Simulation summary

At the DFT (LDA) level, Co<sub>10</sub>CuNi (Cm) (remark: doubtful: it includes the strain energy of another functional's geometry) shows a formation energy from the elements of 0.0 eV/atom.
At the Tersoff (force field) level, orthorhombic tridymite (silica) (C222<sub>1</sub>) (uniaxial strain ε = +1% along [100]) shows an E<sub>strain</sub> of 0.370 meV per atom and a uniaxial stress (+ tensile, − compressive) of 0.744 GPa.
According to PBEsol0, 6H-zinc sulfide has a theoretical E<sub>g</sub>^dir of 3.857 eV. In the lab, ZnS (P63mc) shows a band gap of 3.84 eV (6H).
At the DFT (LDA) level, BaSrAgBi (F-43m) (biaxially strained by +2% in the (111) plane, cell otherwise fixed) shows an E<sub>strain</sub> of 6.359 meV per atom and a mean in-plane stress (negative in compression) of 1.580 GPa.
At the DFT-r2SCAN level, Ga<sub>4</sub>Al<sub>3</sub>P<sub>3</sub>As<sub>4</sub> (Imm2) shows a lattice parameter along the a axis of 3.948 Å, a b-axis length of 3.949 Å, a unit-cell edge length c of 39.02 Å, a theoretical density of 4.108 g/cc and an average distance from each atom to its closest neighbor of 2.408 Å.
According to MS1, W<sub>2</sub>Mo<sub>2</sub>P<sub>5</sub>As<sub>3</sub> (Cm) (P = 1.5 GPa) has a theoretical electronic band gap of 0.0 eV.
According to DFT-PBEsol, orthorhombic intermetallic WMoIr2Co4 (Amm2, orthorhombic) (+1% (001) biaxial strain) has a DOS within ~0.2 eV of E<sub>F</sub> of 0.784 states/eV per atom, a spin polarisation near the Fermi level of 7.03 %, a largest atomic spin magnetic moment of 0.577 μ_B, an E<sub>strain</sub> of 4.385 meV per atom and a mean in-plane stress (negative in compression) of 5.582 GPa.
At the DFT-PBEsol level, Cd<sub>5</sub>Be<sub>2</sub>Se<sub>2</sub>Te<sub>5</sub> (R3m) shows a conduction-band effective mass of 0.10 m_e.
According to vdW-DF3-opt2, MoIr<sub>2</sub>Co (Cmcm) has a theoretical electronic band gap of 0.0 eV.
According to DFT-HSE06, Li<sub>2</sub>TeF<sub>6</sub> (P-31m) (P-31m configuration, 33% heteroatomic pairs) has a formation energy from the elements of -2.0 eV/atom.
At the DFT-HSE06 level, ordered Mg<sub>0.5</sub>Hg<sub>0.5</sub>Te (Amm2) shows an energy relative to the I-42d ordering of -2.419 meV per atom.
At the PET-OMat-S (machine-learned potential) level, LiAg<sub>2</sub>TaSe<sub>4</sub> (P-42m) shows a C<sub>44</sub> of 11.29 GPa and a Poisson's ratio ν<sub>H</sub> in the Hill approximation of 0.168.
According to DFT-r2SCAN, HfReIr<sub>2</sub>Co<sub>2</sub>Al<sub>2</sub> (P-4m2) has a theoretical electronic band gap of 0.0 eV.
At the PET-OMat-S (machine-learned potential) level, Ba2GeTe3 (P-3m1) shows a min. optical phonon freq. at Γ (imag. as negative) of -40.07 cm^-1.
At the PBEsol+DMFT level, Co<sub>2</sub>Pt<sub>2</sub>Ni<sub>3</sub> (R3m) shows a maximum dynamically screened moment of a d shell in the paramagnetic state of 1.424 μ_B, a maximum short-time (τ = 0) d-shell moment of 1.833 μ_B and a quasiparticle mass enhancement factor m*/m<sub>b</sub> of 3.077.
According to r²SCAN+D3(BJ), C<sub>8</sub>H<sub>4</sub>Cl<sub>2</sub>N<sub>2</sub> (C2/c) (P = 2 GPa) has a conduction-band effective mass of 2.92 m_e.
According to SevenNet-l3i5 (machine-learned potential), BaSrHgGe (P-43m) has a G<sub>H</sub> of 11.51 GPa, a Hill-averaged Young's modulus of 30.18 GPa, an ω<sub>max</sub>(Γ) of the simulation cell of 109.2 cm^-1, an energy relative to the F-43m ordering of 21.20 meV per atom, a Poisson's ratio ν<sub>H</sub> in the Hill approximation of 0.311 and a polycrystalline longitudinal sound velocity of 2.598 km s⁻¹.
At the SevenNet-0 (machine-learned potential) level, BaMnP (P4/nmm) shows a formation energy from the elements of -0.7 eV/atom.
According to HSE12, K<sub>2</sub>LiMoO<sub>3</sub>F<sub>3</sub> (R3) has a theoretical E<sub>g</sub>^dir of 6.149 eV.
At the DFT-r2SCAN level, VMnCoCu (Pmmm) (remark: doubtful) shows a DOS within ~0.2 eV of E<sub>F</sub> of 0.477 states/eV per atom, a mean carrier speed at the Fermi energy of 3.455 10⁵ m/s, a spin polarisation near the Fermi level of -66.40 %, a G<sub>H</sub> of 76.57 GPa, a Hill-averaged Young's modulus of 191.7 GPa and a largest atomic spin magnetic moment of 3.096 μ_B.
At the TASK level, NaCu<sub>3</sub>Te<sub>2</sub> (R-3m) (remark: doubtful: this method may have relaxed the cell to another structure than the given one) shows a theoretical electronic band gap of 1.4 eV.
At the DFT-PBEsol level, In2Al4As3P3 (P3m1) (+0.75% biaxial strain in the (0001) plane) shows a cell volume per atom of 24 Å^3/atom.
According to rVV10, TiZrTaSe<sub>6</sub> (P3m1) (biaxially strained by +3% in the (0001) plane, cell otherwise fixed) has a theoretical electronic band gap of 0.0 eV.
According to r²SCAN+D4, 36H-silicon carbide (uniaxial strain ε = +3% along [0001]) has an E<sub>strain</sub> of 15.79 meV per atom and a uniaxial stress (+ tensile, − compressive) of 16.10 GPa.
At the DFT-r2SCAN level, RbLiPbF6 (P312) (remark: doubtful) shows a m<sub>h</sub>* (harmonic average over directions) of 5.829 m_e.
According to MACE-MPA-0 (machine-learned potential), LaLuO<sub>3</sub> (lanthanum lutetium oxide) (R-3c) has a min. optical phonon freq. at Γ (imag. as negative) of -118.5 cm^-1.
According to vdW-DF-cx, CSe2 (P42/mnm) has a C<sub>33</sub> of 6.09 GPa, a C<sub>44</sub> of 2.66 GPa and a Poisson's ratio ν<sub>H</sub> in the Hill approximation of 0.308.
At the DFT-HSE06 level, Cu<sub>2</sub>CdSnSe<sub>3</sub>Te (Amm2) (remark: doubtful: it includes the strain energy of another functional's geometry) shows an energy relative to the Cm ordering of 6.718 meV per atom.
At the DFT-PBEsol level, BaSrTi<sub>2</sub>O<sub>6</sub> (BST50) (P4mm) (biaxially strained by +1.6% in the (001) plane, cell otherwise fixed) (remark: without LO-TO splitting) shows a top zone-centre optical mode of 748 cm^-1.
According to MS-PBEl, KTi2NbO6 (C2/m, No. 12) has a theoretical electronic band gap of 0.6 eV.
At the DSH level, Li2N2C2SO (Pm) shows a theoretical E<sub>g</sub>^dir of 7.634 eV.
At the HSE06+D3 level, C<sub>10</sub>H<sub>8</sub>I<sub>2</sub>N<sub>2</sub>Pt (C2/c) (P = 1.5 GPa) (remark: doubtful) shows a m<sub>h</sub>* (harmonic average over directions) of 2.385 m_e.